Calculated properties

Si (silicon), substitutional B impurity neighboring Cr at an interstitial site (B_{Si}–Crᵢ), charge 0, spin 5/2, about C3v symmetry, nucleus: Si with 4 Si at 2.34 to 2.36 Å, 4.81 Å from the atom with the most spin, mean of 3 alike
functional: r2SCAN on HSE06 geometries
spin-up minus spin-down electron count in the atom's Voronoi cell: 0.017 electrons

zinc-blende InP (F-43m), vacancy of In, charge -1, spin 1, about C2v symmetry, nucleus: P with 3 In at 2.52 to 2.53 Å, 3.99 Å from the atom with the most spin, mean of 2 alike
functional: PBEsol on HSE06 geometries
remark: a lower, rearranged state exists; the ground state is unsure
spin-up minus spin-down electron count in the atom's Voronoi cell: 0.079 electrons

monoclinic hafnium oxide (P2₁/c), Mo at an interstitial site (Moᵢ), charge -3, spin 1/2, about C1 symmetry, nucleus: Hf with 7 O at 2.04 to 2.25 Å, 4.4 Å from the atom with the most spin
functional: HSE06
remark: this charge is never the stable one
spin-up minus spin-down electron count in the atom's Voronoi cell: 0.008 electrons
integrated d spin density inside the atomic PAW sphere: 0.007 electrons

4H-silicon carbide, Cu incorporated on the Si sublattice (Cu_{Si}), 4H polytype, charge -1, spin 1, on the hexagonal site of Si, about C3v symmetry, nucleus: Si with 4 C at 1.85 to 1.90 Å, 3.06 Å from the atom with the most spin, mean of 6 alike
functional: PBEsol on HSE06 geometries
remark: not fully relaxed
spin-up minus spin-down electron count in the atom's Voronoi cell: 0.018 electrons

alpha-quartz SiO2 (P3221), Cu on Si's site, charge -2, spin 1/2, about C2 symmetry, nucleus: Cu with 4 O at 1.87 to 1.93 Å, part of the defect and with the most spin
functional: DD-PBE0 on HSE06 geometries
spin-up minus spin-down electron count in the atom's Voronoi cell: 0.880 electrons

beta-Si3N4 (P63/m), Pt on Si's site, charge -1, spin 1/2, about C1 symmetry, nucleus: Si with 4 N at 1.65 to 1.75 Å, 3.09 Å from the atom with the most spin
functional: PBEsol on HSE06 geometries
spin-up minus spin-down electron count in the atom's Voronoi cell: 0.002 electrons

HfSiO₄ (hafnium silicate) (I4₁/amd), H at an interstitial site (Hᵢ), charge 0, spin 1/2, about C2 symmetry, nucleus: Hf with 8 O at 2.11 to 2.29 Å, 2.87 Å from the atom with the most spin, mean of 2 alike
functional: HSE06
remark: this charge is never the stable one
spin-up minus spin-down electron count in the atom's Voronoi cell: -0.002 electrons
integrated d spin density inside the atomic PAW sphere: -0.002 electrons